Simulation summary

cubic Zr3TiO in Pm-3m / r2SCAN / reflectivity for light of wavelength 450 nm 60 % / reflectivity for light of wavelength 550 nm 62 % / reflectivity for light of wavelength 633 nm 60 % / reflectivity for light of wavelength 650 nm 60 %
Pd2Ag5Al in Pbam / r2SCAN / reflectivity for light of wavelength 450 nm 51 % / reflectivity for light of wavelength 550 nm 67 % / reflectivity for light of wavelength 633 nm 78 % / reflectivity for light of wavelength 650 nm 79 %
tetragonal Hf3Rh2Pd in P4/mmm / r2SCAN / reflectivity for light of wavelength 450 nm 26 % / reflectivity for light of wavelength 550 nm 48 % / reflectivity for light of wavelength 633 nm 56 % / reflectivity for light of wavelength 650 nm 59 %
orthorhombic Ba5LaIn6 in Immm / r2SCAN / reflectivity for light of wavelength 450 nm 55 % / reflectivity for light of wavelength 550 nm 59 % / reflectivity for light of wavelength 633 nm 59 % / reflectivity for light of wavelength 650 nm 60 %
Ni2RuIr2 in Immm / r2SCAN / reflectivity for light of wavelength 450 nm 73 % / reflectivity for light of wavelength 550 nm 76 % / reflectivity for light of wavelength 633 nm 77 % / reflectivity for light of wavelength 650 nm 77 %
hexagonal Zr3Ti3Ge2Si in P-62m / r2SCAN / reflectivity for light of wavelength 450 nm 40 % / reflectivity for light of wavelength 550 nm 50 % / reflectivity for light of wavelength 633 nm 57 % / reflectivity for light of wavelength 650 nm 58 %
hexagonal Mg2TiZn6 in P6/mmm / r2SCAN / reflectivity for light of wavelength 450 nm 67 % / reflectivity for light of wavelength 550 nm 65 % / reflectivity for light of wavelength 633 nm 66 % / reflectivity for light of wavelength 650 nm 67 %
tetragonal Ba2Pd4BiAs3 in P-4m2 / r2SCAN / reflectivity for light of wavelength 450 nm 25 % / reflectivity for light of wavelength 550 nm 39 % / reflectivity for light of wavelength 633 nm 58 % / reflectivity for light of wavelength 650 nm 60 %
tetragonal Sc4TiAl3 in P4/mmm / r2SCAN / reflectivity for light of wavelength 450 nm 51 % / reflectivity for light of wavelength 550 nm 54 % / reflectivity for light of wavelength 633 nm 58 % / reflectivity for light of wavelength 650 nm 58 %
Y2Pt4CuSi3 in P-4m2 / r2SCAN / reflectivity for light of wavelength 450 nm 39 % / reflectivity for light of wavelength 550 nm 48 % / reflectivity for light of wavelength 633 nm 51 % / reflectivity for light of wavelength 650 nm 51 %
orthorhombic SrMgPdZn2 in Imm2 / r2SCAN / reflectivity for light of wavelength 450 nm 65 % / reflectivity for light of wavelength 550 nm 77 % / reflectivity for light of wavelength 633 nm 78 % / reflectivity for light of wavelength 650 nm 79 %
orthorhombic Y4PdPt3 in Pmm2 / r2SCAN / reflectivity for light of wavelength 450 nm 48 % / reflectivity for light of wavelength 550 nm 45 % / reflectivity for light of wavelength 633 nm 46 % / reflectivity for light of wavelength 650 nm 48 %
tetragonal Ag3FeO4 in I-42m / r2SCAN+U / reflectivity for light of wavelength 450 nm 15 % / reflectivity for light of wavelength 550 nm 7 % / reflectivity for light of wavelength 633 nm 4 % / reflectivity for light of wavelength 650 nm 5 %
monoclinic CuAg3 in C2/m / r2SCAN / reflectivity for light of wavelength 450 nm 65 % / reflectivity for light of wavelength 550 nm 83 % / reflectivity for light of wavelength 633 nm 93 % / reflectivity for light of wavelength 650 nm 94 %
LaAu2Ga in P63/mmc / r2SCAN / reflectivity for light of wavelength 450 nm 42 % / reflectivity for light of wavelength 550 nm 47 % / reflectivity for light of wavelength 633 nm 49 % / reflectivity for light of wavelength 650 nm 49 %
hexagonal La3Pt2ZnIn3 in P-62m / r2SCAN / reflectivity for light of wavelength 450 nm 48 % / reflectivity for light of wavelength 550 nm 55 % / reflectivity for light of wavelength 633 nm 60 % / reflectivity for light of wavelength 650 nm 62 %
tetragonal NbCoAuZn in P4mm / r2SCAN / reflectivity for light of wavelength 450 nm 47 % / reflectivity for light of wavelength 550 nm 56 % / reflectivity for light of wavelength 633 nm 57 % / reflectivity for light of wavelength 650 nm 59 %
monoclinic Tl5SbSe6 in C2/m / r2SCAN+rVV10 / reflectivity for light of wavelength 450 nm 50 % / reflectivity for light of wavelength 550 nm 48 % / reflectivity for light of wavelength 633 nm 45 % / reflectivity for light of wavelength 650 nm 44 %
tetragonal Y4ZrSb5 in I4/m / r2SCAN+rVV10 / reflectivity for light of wavelength 450 nm 40 % / reflectivity for light of wavelength 550 nm 42 % / reflectivity for light of wavelength 633 nm 41 % / reflectivity for light of wavelength 650 nm 41 %
orthorhombic Pt5AgP2 in Immm / r2SCAN / reflectivity for light of wavelength 450 nm 48 % / reflectivity for light of wavelength 550 nm 52 % / reflectivity for light of wavelength 633 nm 52 % / reflectivity for light of wavelength 650 nm 52 %
tetragonal SrTa2Nb2O6 in P4/mmm / r2SCAN / reflectivity for light of wavelength 450 nm 37 % / reflectivity for light of wavelength 550 nm 42 % / reflectivity for light of wavelength 633 nm 34 % / reflectivity for light of wavelength 650 nm 34 %
Ag2AuGe in F-43m / r2SCAN / reflectivity for light of wavelength 450 nm 61 % / reflectivity for light of wavelength 550 nm 64 % / reflectivity for light of wavelength 633 nm 65 % / reflectivity for light of wavelength 650 nm 66 %
orthorhombic Rh5IrZn6 in Cmmm / r2SCAN / reflectivity for light of wavelength 450 nm 49 % / reflectivity for light of wavelength 550 nm 45 % / reflectivity for light of wavelength 633 nm 45 % / reflectivity for light of wavelength 650 nm 47 %
tetragonal RuIr6Zn in P4/mmm / r2SCAN / reflectivity for light of wavelength 450 nm 73 % / reflectivity for light of wavelength 550 nm 76 % / reflectivity for light of wavelength 633 nm 76 % / reflectivity for light of wavelength 650 nm 76 %
monoclinic BaNi2Sn2 in C2/m / r2SCAN / reflectivity for light of wavelength 450 nm 34 % / reflectivity for light of wavelength 550 nm 46 % / reflectivity for light of wavelength 633 nm 52 % / reflectivity for light of wavelength 650 nm 53 %
LaAu3Sn in Cmcm / r2SCAN / reflectivity for light of wavelength 450 nm 55 % / reflectivity for light of wavelength 550 nm 62 % / reflectivity for light of wavelength 633 nm 65 % / reflectivity for light of wavelength 650 nm 65 %
tetragonal Zr2TiRu5B2 in P4/mbm / r2SCAN / reflectivity for light of wavelength 450 nm 56 % / reflectivity for light of wavelength 550 nm 54 % / reflectivity for light of wavelength 633 nm 52 % / reflectivity for light of wavelength 650 nm 51 %
tetragonal NiGaSi in P4/nmm / r2SCAN / reflectivity for light of wavelength 450 nm 54 % / reflectivity for light of wavelength 550 nm 35 % / reflectivity for light of wavelength 633 nm 38 % / reflectivity for light of wavelength 650 nm 42 %
tetragonal V2CoAl in I4/mmm / r2SCAN / reflectivity for light of wavelength 450 nm 60 % / reflectivity for light of wavelength 550 nm 60 % / reflectivity for light of wavelength 633 nm 56 % / reflectivity for light of wavelength 650 nm 56 %
tetragonal ScTaFe2 in P4/mmm / r2SCAN / reflectivity for light of wavelength 450 nm 55 % / reflectivity for light of wavelength 550 nm 52 % / reflectivity for light of wavelength 633 nm 52 % / reflectivity for light of wavelength 650 nm 52 %
CaZn2Al2 in I4/mmm / r2SCAN / reflectivity for light of wavelength 450 nm 59 % / reflectivity for light of wavelength 550 nm 57 % / reflectivity for light of wavelength 633 nm 54 % / reflectivity for light of wavelength 650 nm 53 %
tetragonal YRh2IrC in P4/mmm / r2SCAN / reflectivity for light of wavelength 450 nm 51 % / reflectivity for light of wavelength 550 nm 53 % / reflectivity for light of wavelength 633 nm 54 % / reflectivity for light of wavelength 650 nm 53 %